First-principles data

formula & symmetry & case & method & result & lab value \\
\hline
LiInSe$_{2}$ & #166 & (10$\bar{1}$0) surface, 11.2 Å thin film & optB88-vdW & calculated band gap 0.0 eV & bulk LiInSe2 (orthorhombic, Pna21): band gap = 2.86 eV (direct) \\
BaCrO4 & Cmcm & - & DFT (PBEsol) & mean electron effective mass 1.48 electron masses & - \\